## zinc-blende ZnSe in F-43m, -3% uniaxial strain along [111]
PBEsol results
elastic strain energy: 6.531 meV atom⁻¹
uniaxial tensile stress (negative in compression): -2.951 GPa

## In₅PAs₂Sb₂ in Imm2, +1.2% shear strain between [100] and [001]
PBEsol results
elastic strain energy: 0.431 meV atom⁻¹
shear stress: 0.385 GPa

## ScAlN2 in R-3m, +4.5% shear strain between [1-100] and [11-20]
r²SCAN results
elastic strain energy: 11.10 meV atom⁻¹
shear stress: 8.017 GPa

## Al3GaP2As2 in Amm2, +1.6% uniaxial strain along [100], other dimensions held
r²SCAN results
elastic strain energy: 2.647 meV atom⁻¹
uniaxial tensile stress (negative in compression): 2.418 GPa

## InAl₄SbAs₄ in Imm2, +0.5% biaxial strain in the (001) plane
PBEsol results
elastic strain energy: 0.361 meV atom⁻¹
mean biaxial stress (tension positive): 0.460 GPa

## Ag₂ZnSiO₄ in Pc, -1% uniaxial strain along [001]
PBEsol results
elastic strain energy: 0.175 meV atom⁻¹
uniaxial tensile stress (negative in compression): -0.441 GPa

## Zn₃MoN₄ in Pmn2₁, -3% biaxial strain in the (001) plane, other dimensions held
vdW-DF-cx results
elastic strain energy: 25.86 meV atom⁻¹
mean biaxial stress (tension positive): -12.06 GPa

## A-type La₂O₃, +2.4% biaxial strain in the (10-10) plane, other dimensions held
r²SCAN results
elastic strain energy: 13.66 meV atom⁻¹
mean biaxial stress (tension positive): 5.546 GPa

## Ca2In2S5 in P-3m1, -1.6% biaxial strain in the (0001) plane
r²SCAN+D3(BJ)-ATM results
elastic strain energy: 4.134 meV atom⁻¹
mean biaxial stress (tension positive): -1.690 GPa

## TaNb₅S₆ in P3̄1m, +1% biaxial strain in the (0001) plane
MACE-MPA-0 (machine-learned potential) results
elastic strain energy: 2.667 meV atom⁻¹
mean biaxial stress (tension positive): 2.723 GPa

## R-Nb2O5 in C2/m, -3% uniaxial strain along [001]
PET-OMat-S (machine-learned potential) results
elastic strain energy: 8.865 meV atom⁻¹
uniaxial tensile stress (negative in compression): -7.021 GPa

## Sr₂PtAl in R3m, +2% uniaxial strain along [11-20]
optB88-vdW results
remark: doubtful
elastic strain energy: 1.041 meV atom⁻¹

## chalcostibite CuSbS₂, -1% biaxial strain in the (001) plane
r²SCAN results
elastic strain energy: 1.417 meV atom⁻¹
mean biaxial stress (tension positive): -1.101 GPa

## Si₅C in P3m1, +1.6% biaxial strain in the (0001) plane
MACE-MPA-0 (machine-learned potential) results
elastic strain energy: 3.863 meV atom⁻¹
mean biaxial stress (tension positive): 2.262 GPa

## galena (PbS) in Fm-3m, -0.5% uniaxial strain along [110]
r²SCAN results
elastic strain energy: 0.135 meV atom⁻¹
uniaxial tensile stress (negative in compression): -0.326 GPa

## M'-LuTaO4 in P2/c, -1.2% biaxial strain in the (100) plane
PBEsol results
elastic strain energy: 2.991 meV atom⁻¹
mean biaxial stress (tension positive): -3.477 GPa

## MgCdZn₂O₄ in I4̄m2, +2% biaxial strain in the (001) plane
LDA results
elastic strain energy: 7.213 meV atom⁻¹
mean biaxial stress (tension positive): 5.372 GPa

## GaAl₂As₃ in I4̄m2, +2.4% biaxial strain in the (110) plane, other dimensions held
GFN1-xTB (tight binding) results
elastic strain energy: 10.40 meV atom⁻¹
mean biaxial stress (tension positive): 2.905 GPa

## KMg₄Sb₃ in R3̄m, +3% biaxial strain in the (0001) plane
r²SCAN results
elastic strain energy: 14.16 meV atom⁻¹
mean biaxial stress (tension positive): 2.349 GPa

## InGa₃As₂Sb₂ in R3m, +1.5% biaxial strain in the (11-20) plane
r²SCAN results
elastic strain energy: 4.402 meV atom⁻¹
mean biaxial stress (tension positive): 1.726 GPa

## BaScGeF in P4/nmm, -1% biaxial strain in the (110) plane
r²SCAN results
elastic strain energy: 1.352 meV atom⁻¹
mean biaxial stress (tension positive): -0.866 GPa

## CdI2-type HfSe₂, -2% uniaxial strain along [0001]
PET-OMat-S+D3(BJ) (machine-learned potential) results
elastic strain energy: 1.696 meV atom⁻¹
uniaxial tensile stress (negative in compression): -1.151 GPa

## CaSn2Sb in P4/mmm, -1.5% biaxial strain in the (001) plane
PET-OMat-S (machine-learned potential) results
elastic strain energy: 1.554 meV atom⁻¹
mean biaxial stress (tension positive): -0.589 GPa

## Ba₂CuO₂F in R3̄m, +2% biaxial strain in the (0001) plane, other dimensions held
vdW-DF-cx results
elastic strain energy: 6.633 meV atom⁻¹
mean biaxial stress (tension positive): 2.443 GPa